DFT results

- the gas-phase dissociation MoF3Cl → MoF2Cl + F: PBE0-D3(BJ)//ωB97X-D3(BJ) (remark: not checked against measurements) energy required to break the bond at T = 0 K 4.50 eV
- gas-phase reaction InMe2(OiPr) + HF → InMeF(OiPr) + CH4: r2SCAN-D4//PBE0-D3(BJ) (remark: not checked against measurements) heat of reaction at 298 K (ΔH, negative if exothermic) -105.5 kJ mol⁻¹
- amorphous In-Ga-Zn oxide (In:Ga:Zn = 3:1:1), defect-free: HSE06 on r2SCAN geometries (remark: such values missed their lab check, which had only other elements; a learned potential made the glass) per-sample mean magnitude of the ¹¹⁵In nuclear quadrupole coupling constant C_Q, averaged across 4 quenched samples 209 MHz, average magnitude of the ¹¹⁵In quadrupole coupling constant C_Q, lowest of 4 melt-quenched structures 197 MHz, mean ¹¹⁵In NQCC magnitude (C_Q, highest of 4 quenched configurations) 219 MHz, scatter (1σ) of the mean size of the quadrupole coupling C_Q of ¹¹⁵In (over 4 quenched samples) 10 MHz
- β-trisilicon tetranitride (P6_3/m), arsenic-on-nitrogen substitution (As_N), on the N site with 3 Si neighbours at a mean 1.74 Å, net spin 1 μB at charge -1 and 0 μB at charge -2, in a metastable form at charge -2: HISS (remark: one charge is never the lowest (negative U)) mass-weighted lattice relaxation ΔQ between the -1 and -2 charge states 2.43 amu^½ Å, maximum atomic displacement between charge states -1 and -2 0.23 Å
- oxidative addition PtCl2(CO)(g) + H2O(g) → PtH(OH)Cl2(CO)(g): PW6B95-D3(BJ)//ωB97X-D3(BJ) (remark: the same calculation in ωB97M-V missed its lab check on activation energies) ΔH‡ (298 K, singlet path, vs. separated reactants) 89.2 kJ mol⁻¹
- an isolated pair of neutral Br and Kr atoms, lowest electronic state found, head-on collision, by centre-of-mass energy: scalar-relativistic LDA (remark: not checked against measurements) minimum interatomic separation R_min in a collision at 1000 eV 0.619 Å, minimum interatomic separation R_min in a collision at 3000 eV 0.4342 Å
- pristine copper (111) substrate, surface Cu atom (bonded to 9 Cu, and to C of the adsorbate; 0.1 Å above the adsorbate-free surface's top heavy atom; one of 3 alike) beside reacted ZnEt2 (split into C2H5Zn (on Cu) and C2H5 (on Cu)), coverage 0.67 per nm²: PBEsol ΔSCF on r2SCAN+rVV10 geometries (remark: its lab check passed, but had no case like this; other products may be lower) E_B(Cu 2p3/2) (E_F = 0, calibrated to one experimental line) 932.64 eV, Cu 2p3/2 chemical shift referenced to the substrate's own Cu 2p3/2 line -0.17 eV
- low-density a-InGaZnO4 (ρ = 5.53 g/cm³), Zn atom (bonded to 4 O at 1.89 to 2.01 Å), defect-free, quenched sample 4: HSE06 on r2SCAN geometries (remark: such values missed their lab check; a learned potential made the glass) ⁶⁷Zn NQCC (C_Q) -20.1 MHz
- single gas-phase pair of neutral He and Al atoms, lowest electronic state found: scalar-relativistic r2SCAN highest occupied one-electron energy level at an internuclear separation of 2 Å -3.29 eV, highest occupied one-electron energy level at an internuclear separation of 2.2 Å -3.28 eV, highest occupied one-electron energy level at an internuclear separation of 2.4 Å -3.28 eV, highest occupied one-electron energy level at an internuclear separation of 2.6 Å -3.29 eV, highest occupied one-electron energy level at an internuclear separation of 2.8 Å -3.30 eV
- gas-phase dissociation GeCl4(py)⁻ (in loosely held pieces) → GeCl4⁻ + pyridine, py: pyridine: ωB97M-V//ωB97X-D3(BJ) (remark: not checked against measurements) energy of dissociation at 0 K 0.33 eV
- HfO2 (Pca21), C migration by the vacancy mechanism, path: the lowest for long-range travel along one line, on O's site, paired with a vacancy of O, charge 0: PBEsol (remark: a rival form or path lies close; not checked against measurements) migration volume ΔV_m = ∂E_m/∂P 4.6 Å3, dE_m/dε for in-plane biaxial strain, (001) plane (ε > 0 in tension) -193 meV/%, slope of the hopping barrier versus tensile strain for uniaxial loading along [100] -75 meV/%
- Zn2SnO4 (P4122), In on Zn's site, on the 4a site with 6 O neighbours at a mean 2.13 Å: DD-RSH-CAM r_min(In–O), charge state q = +1 2.10 Å, distance of the In atom from the lattice site, charge +1 0.02 Å
- single gas-phase pair of neutral As and Kr atoms, lowest electronic state found, relative to the separate atoms: scalar-relativistic r2SCAN (remark: not checked against measurements) E_int at R = 1.3 Å 46.32 eV, E_int at R = 1.4 Å 31.55 eV, E_int at R = 1.5 Å 21.55 eV, E_int at R = 1.6 Å 14.81 eV, E_int at R = 1.8 Å 7.239 eV, E_int at R = 2 Å 3.854 eV
- a single C adatom on W(110): transition-state theory on RPBE with r2SCAN+rVV10's prefactor (remark: the same calculation in r2SCAN+rVV10 missed its lab check on barriers) single-path hopping rate in the most favorable direction at 25 °C 2.4e-05 s⁻¹, single-path hopping rate in the most favorable direction at 100 °C 0.081 s⁻¹, single-path hopping rate in the most favorable direction at 250 °C 860 s⁻¹, single-path hopping rate in the most favorable direction at 400 °C 150000 s⁻¹
- the reaction AlI* → Al* + I* on Mo(110): rev-vdW-DF2 (remark: this method missed its lab check) activation barrier relative to the adsorbed reactant 0.01 eV, transition-state energy relative to the gas-phase reactant -3.20 eV
- α-cristobalite SiO2(101) terminated by 4.9 non-geminal single silanol groups per nm², reaction O-Hf(NEt2)3* → O-Hf(NEt2)(NEtCHMe)* + HNEt2 (hydrogen transfer between ligands; following O-H* + Hf(NEt2)4 → O-Hf(NEt2)3* + HNEt2; the grafted Hf is bonded to one O and one OH of the surface), 1.63 nm² cell: rev-vdW-DF2//r2SCAN+rVV10 (remark: not checked against measurements) activation barrier 1.47 eV
- reaction Al(CH3)2* + CuCl* → Al(CH3)2Cl* + Cu* on the Al-terminated θ-CuAl2(001) surface: r2SCAN+rVV10//rev-vdW-DF2 (remark: this method puts whole depositions too far uphill; the surface itself rearranges) reaction energy relative to isolated adsorbed species, without coadsorbate interactions -0.39 eV
- aqueous conversion of [Ta(HPO4)(OH)4(H2O)]⁻ (octahedral, singlet, ligand bound by 1 phosphoryl O, protonated at phosphoryl O) to [Ta(H2PO4)(OH)5]⁻ (octahedral, singlet, ligand bound by 1 phosphoryl O, protonated at phosphoryl O ×2), balanced by liquid water; ligand, in any protonation state: phosphate: ωB97M-V/SMD//B3LYP-D4 with 12 explicit outer waters and a learned potential's vibrations (remark: not checked against measurements; unsure by about 10 kJ/mol) standard Gibbs free energy change at 25 °C 1.0 kJ mol⁻¹
- freestanding Hf0.5Zr0.5O2 membrane with (111) faces and 3 cation layers, derived from the centrosymmetric Pbcn polymorph, indexed on a 4.9 × 5.7 × 5.2 Å cell, Hf and Zr in alternate planes, bare: HSE06 on r2SCAN+rVV10 geometries (remark: not checked against measurements) E_rel of the parent crystal (reference: bulk monoclinic P21/c) 84.1 meV per cation
- Ga DB (As_2O back-bonded) near Al2O3/In0.5Ga0.5As(001) with cation termination, 0.5 Å into the In0.5Ga0.5As from interface 2, the lower cation-terminated (001) face of In0.5Ga0.5As against Al2O3, total charge 0, reaction: Ga-H + H′2 → Ga-H′ + HH′: HISS (remark: one path at one site in one model; the reactants have a lower arrangement; not checked against measurements) E_IS − [E(neutral passivated site) + E(H2, gas)] 0.85 eV
- nitrogen substituting for oxygen in amorphous indium zinc oxide with In:Zn = 2:1, mean over sites, Fermi level at the conduction band minimum, against ½N2 and ½O2: HSE06 (remark: a learned potential made the glass; not checked against measurements, and a related check on crystals missed) E_form, charge state +1 4.83 eV, E_form, charge state -1 4.36 eV
- the gas-phase reaction Mo(nPr)F5 → MoF5 + nPr: PBE0-D3(BJ) bond dissociation enthalpy, ΔH_298 104.0 kJ mol⁻¹, reaction entropy at 298 K and 1 bar 206 J/(mol K)
- gas-phase reaction SnHEt3 → SnEt3 + H: CCSD(T)//PBE0-D3(BJ) bond dissociation enthalpy, ΔH_298 318.5 kJ mol⁻¹
- H interstitial near the interface between HfO2/SiO2 and Si0.75Ge0.25(001) strained to Si, 6.6 Å into the Si0.75Ge0.25 from interface 4, the lower (001) face of Si0.75Ge0.25 against SiO2, bonded to 2 Si at charge +1, bonded to 1 Si at charge -1: r2SCAN (remark: one site in one model; the same calculation in HSE06 missed its lab check) defect effective U parameter centered on charge state 0 -0.13 eV
- amorphous Al2O3 with 7.2 OH per 100 Å² of surface, reaction O-[C3H7Cl2Si]* + MoO2Cl2 → O-MoOCl2(O[C3H7Cl2Si])* at a full inhibitor layer of trichloro(propyl)silane (bound by Si(nPr)Cl3 + H* → SiC3H7Cl2* + HCl; 2.7 per nm²), less one molecule per cell,, 1.11 nm² cell, gas at 10 Pa: transition-state theory on rev-vdW-DF2//r2SCAN+rVV10 (remark: not checked against measurements; from a constrained structure, not a true saddle; one patch of a glass that a learned potential made; the slab has a lower form; with estimated vibrations) log10 of the forward rate constant from the adsorbed state (s⁻¹) at 400 °C 5.6
- single Li atom on freestanding h-BN monolayer with a 21.8° tilt grain boundary of pentagon-heptagon (5-7) pairs containing B-B bonds: RPBE on r2SCAN+rVV10 geometries (remark: not checked against measurements) activation energy for passing through the sheet from above, starting from the landing site 2.64 eV, through-layer migration barrier for an atom landing on the lower face, relative to its landing site 2.33 eV
- a free-standing (101) film of 8 cation layers cut from polar orthorhombic (Pca21) ZrO2, polar axis c, bare: HSE06 on r2SCAN+rVV10 geometries (remark: not checked against measurements; includes the effect of the field from its faces' net charge; it may have no barrier to the lower form; only metastable) slab energy in excess of the bulk crystal divided by the total area of both surfaces 1.778 J m⁻², ΔE_tot w.r.t. the bulk P21/c phase 577.1 meV per cation
- nickel monoaluminide (Pm-3m), in tension along [110], other stresses relaxed: r2SCAN (remark: past the first instability in r2SCAN) transverse strain along [001] at 25% tensile strain -7.8 %, transverse strain along [001] at 27.5% tensile strain -8.1 %
- monoclinic Hf0.5Zr0.5O2 of space group P21/c doped with La (12.5% of cation sites) and Ce (6.25% of cation sites), compensated by vacancies on 3.12% of O sites, stress-free, one quasi-random Hf13Zr13La4Ce2O62 cell: r2SCAN+rVV10 (remark: not checked against measurements) polycrystalline bulk modulus in the Hill approximation 169 GPa, VRH shear modulus 79 GPa
- a-WO3 surface (4.1 OH nm⁻²) representing the native oxide of tungsten, MoO2Cl2 adsorbed on a full inhibitor layer of acetic acid (bound by AcOH + OH* → C2H3O2* + H2O; 3.4 per nm²), 1.46 nm² cell: optB88-vdW//r2SCAN+rVV10 (remark: not checked against measurements; one patch of a glass that a learned potential made) energy of molecular adsorption, with negative values meaning bound -0.99 eV
- rutile TiO2/ZrO2 (100) superlattice, 5 and 1 cation planes in turn, stress-free, space group P2: r2SCAN+rVV10 (remark: not checked against measurements; the rutile cell can't hold a distortion that may lower it) O character of the VBM 0.98, relative contribution of Ti orbitals to the CB edge 0.94
- amorphous InZnO_x (In/Zn = 1/2), O atom (bonded to 1 In and 3 Zn; 3.41 Å from the defect) at interstitial H (charge +1; as a hydroxyl; nearest metals Zn at 2.4 Å, Zn at 2.6 Å, Zn at 2.6 Å, In at 2.7 Å and Zn at 2.8 Å): HSE06 on r2SCAN geometries (remark: such values missed their lab check; a learned potential made the glass) C_Q(¹⁷O) -1.41 MHz